At the r²SCAN level, cubic Na₆O₉S₂ (Fm3̄m, no. 225) shows a Raman shift of the strongest line of 989 1/cm, a strongest Raman peak area as % of total spectral area of 53, a Raman efficiency dS/dΩ of the most intense line of 48 ×10⁻⁹ per cm per sr, a Raman efficiency summed over all modes of 91 ×10⁻⁹ per cm per sr and an average electronic permittivity ε_el of 2.24.
At the HSE06 with spin–orbit coupling level, holes in IrGa3 (P42/mnm) shows a S (900 K, doping 1e+18 cm⁻³) of 3 uV/K, a S (900 K, doping 1e+19 cm⁻³) of 10 uV/K, a S (900 K, doping 1e+20 cm⁻³) of 74 uV/K and a S (900 K, doping 1e+21 cm⁻³) of 129 uV/K.
At the r2SCAN+U level, O'3-NaNiO2 (C2/m) (at 300 K) shows a Λ_median of heat-carrying phonons of 19 nm, a median group speed of heat-conducting phonon modes of 3.7 km/s and a median phonon lifetime (heat-carrying modes) of 4.6 ps.
According to r2SCAN with spin–orbit coupling, conduction electrons in tetragonal Pd₅SiSn (P4/mmm, no. 123) (remark: The undoped crystal's own electrons and holes change the coefficient by 10 μV/K or more up to 10²¹ per cm³ at 300 K, up to 10²¹ at 600 K and up to 10²¹ at 900 K, and the second set's often at heavier doping and lower temperature too. Those values, of which some even have their sign reversed, hang on the overlap, and on giving electrons and holes the same relaxation time) has a S (600 K, doping 1e+18 cm⁻³) of 7 uV/K, a S (600 K, doping 1e+19 cm⁻³) of 7 uV/K, a S (600 K, doping 1e+20 cm⁻³) of 6 uV/K and a S (600 K, doping 1e+21 cm⁻³) of -2 uV/K.